Computed values

formula, symmetry, method, result, lab value
NaMn3V4O12, Im-3, r2SCAN meta-GGA, crystallographic density D_x 4.93 g/cm^3; energy of cohesion 5.61 eV/atom; DOS at the Fermi level 0.29 per eV per atom, -
TiSiO4, I-4, r2SCAN meta-GGA, crystallographic density D_x 1.94 g/cm^3; decomposition energy (negative if stable) 85 meV/atom; energy of cohesion 6.54 eV/atom, -
Rb2CrCl4, P21/c, r2SCAN+rVV10, crystallographic density D_x 2.92 g/cm^3; decomposition energy (negative if stable) 49 meV/atom; energy of cohesion 3.46 eV/atom, Rb2CrCl4 (phase not stated): density = 2.91 g/cm³
Gd6PdAl3, Immm, r2SCAN meta-GGA, crystallographic density D_x 7.05 g/cm^3; decomposition energy (negative if stable) 74 meV/atom; energy of cohesion 4.31 eV/atom; DOS at the Fermi level 0.79 per eV per atom, -
Re3Ni4Ir, P-6m2, r2SCAN meta-GGA, crystallographic density D_x 16.08 g/cm^3; decomposition energy (negative if stable) 143 meV/atom; energy of cohesion 6.02 eV/atom; DOS at the Fermi level 1.02 per eV per atom, -
Cs6InSb3, P21/m, DFT (PBE), crystallographic density D_x 4.35 g/cm^3; decomposition energy (negative if stable) -56 meV/atom; energy of cohesion 1.91 eV/atom, -
Rb2S3, Cmc21, r2SCAN+rVV10, crystallographic density D_x 3.01 g/cm^3; decomposition energy (negative if stable) -43 meV/atom; energy of cohesion 3.15 eV/atom, density = 2.68 g/cm³
BiInSe3, R3m, optB86b-vdW, crystallographic density D_x 6.84 g/cm^3; decomposition energy (negative if stable) -2 meV/atom, -
Sc2CF2 MXene, -, DFT (PBE), crystallographic density D_x 3.35 g/cm^3; energy of cohesion 6.13 eV/atom, -
Zr5Nb3Cd3Al3, Pmm2, r2SCAN meta-GGA, crystallographic density D_x 7.04 g/cm^3; decomposition energy (negative if stable) 57 meV/atom; energy of cohesion 4.65 eV/atom; DOS at the Fermi level 0.57 per eV per atom, -
Rh2GaPb, P63/mmc, r2SCAN meta-GGA, crystallographic density D_x 11.53 g/cm^3; energy of cohesion 4.47 eV/atom; DOS at the Fermi level 0.28 per eV per atom, -
BaSi2O5, Cmc21, DFT (PBE), crystallographic density D_x 3.44 g/cm^3; energy of cohesion 6.18 eV/atom, "BaSi2O5 (sanbornite (β, orthorhombic), Pnma): density = 3.7 g/cm³"
ZnBe3ReN5, P21, r2SCAN+rVV10, crystallographic density D_x 6.09 g/cm^3; decomposition energy (negative if stable) 72 meV/atom; energy of cohesion 5.16 eV/atom, -
NaLaMgTeO6, P21/m, r2SCAN meta-GGA, crystallographic density D_x 5.61 g/cm^3; decomposition energy (negative if stable) -14 meV/atom; energy of cohesion 5.02 eV/atom, -
KCa2Sb2, I4/mmm, r2SCAN meta-GGA, crystallographic density D_x 3.22 g/cm^3; decomposition energy (negative if stable) 201 meV/atom; energy of cohesion 2.86 eV/atom, -
K2SO4, Cmcm, DFT (PBE), crystallographic density D_x 2.38 g/cm^3; energy of cohesion 4.33 eV/atom, K2SO4 (Pnma): density = 2.662 g/cm³ (specific gravity)
V2OF5, P1, r2SCAN+U, crystallographic density D_x 3.53 g/cm^3, -
WMn4B5, I41/a, r2SCAN meta-GGA, crystallographic density D_x 8.48 g/cm^3; decomposition energy (negative if stable) 52 meV/atom; energy of cohesion 5.59 eV/atom; DOS at the Fermi level 0.36 per eV per atom, -
double perovskite Sr2NiMoO6, I4/m, r2SCAN+U, crystallographic density D_x 5.80 g/cm^3, -
YCo2B2, Fddd, r2SCAN meta-GGA, crystallographic density D_x 6.38 g/cm^3; energy of cohesion 5.67 eV/atom; DOS at the Fermi level 0.411 per eV per atom, -
tetragonal BaNi2As2, I4/mmm, DFT (PBEsol), crystallographic density D_x 6.97 g/cm^3; DOS at the Fermi level 0.75 per eV per atom, -
Ba2ZnAlSi2, Pmm2, r2SCAN meta-GGA, crystallographic density D_x 4.29 g/cm^3; decomposition energy (negative if stable) -5 meV/atom; energy of cohesion 3.55 eV/atom; DOS at the Fermi level 0.43 per eV per atom, -
Ca4Mg4Co3H19, R3, r2SCAN meta-GGA, crystallographic density D_x 2.57 g/cm^3; decomposition energy (negative if stable) 12 meV/atom; energy of cohesion 2.90 eV/atom, -
LiMn2CrO4, Imma, r2SCAN+U, crystallographic density D_x 4.98 g/cm^3; decomposition energy (negative if stable) 80 meV/atom, -